r2SCAN run on Cd4Zn3S6Se (#160) finished: me* = 0.16 mₑ
LDA run on C12H8N2O4 (P-1), at 1 GPa finished: me* = 0.91 mₑ
PBEsol run on Li2TaNbO6 (#44) finished: me* = 0.53 mₑ
HSE06 run on C20H14MnO10 (#2) (remark: doubtful) finished: me* = 3.76 mₑ
LDA run on C9H4Cl3IO (P-1), at 3 GPa (remark: doubtful) finished: me* = 2.11 mₑ
r2SCAN+D3(BJ) run on C2HgN2Se2 (#12), 2 GPa (remark: doubtful) finished: me* = 0.79 mₑ
PBEsol run on LiHfRhSn (#216) finished: me* = 2.54 mₑ
optB88-vdW run on C6H8N2O2 (#14) (remark: doubtful: the cell may not be fully relaxed) finished: me* = 2.70 mₑ
GFN1-xTB (tight binding) run on ordered Hf0.125Ti0.875O2 (#1), uniaxial strain ε = -1% along [001] (remark: doubtful) finished: me* = 3.22 mₑ
r2SCAN run on PbSrTi2O6 (#123), 2 GPa (remark: doubtful) finished: me* = 0.67 mₑ
SCAN run on Rb2PtF6 (#164) (remark: doubtful) finished: me* = 3.46 mₑ
PBEsol run on BaAu2HfTe4 (#23) (remark: doubtful) finished: me* = 0.68 mₑ
PBEsol run on Cd4Mg3ZnS2Te6 (#8) finished: me* = 0.12 mₑ
r2SCAN+D3(BJ) run on CsScH2P2O8 (#14), +4.5% strain along the [100] axis, no transverse cell relaxation finished: me* = 4.72 mₑ
r2SCAN run on In6AlP7 (R3m) finished: me* = 0.10 mₑ
r2SCAN run on Ba2Bi2O7 (#12) finished: me* = 0.62 mₑ